According to r2SCAN with spin–orbit coupling, MnRuPdGa (F-43m) has an orbital moments (spins along [1 −1 1], Mn) of 0.021 μB, an orbital moments (spins along [1 −1 1], Ru) of 0.040 μB, an orbital moments (spins along [1 −1 1], Ga) of -0.003 μB and an orbital moments (spins along [110], Mn) of 0.021 μB.

According to r2SCAN with HSE06 band edges, interstitial Cd in ordered Mg$_{0.5}$Cd$_{0.5}$O (R3m) (remark: further charges may be stable) has a transition level below conduction band (+2/+1) of 0.24 eV, a transition level above valence band (+1/0) of 2.12 eV and a transition level below conduction band (+1/0) of 0.06 eV.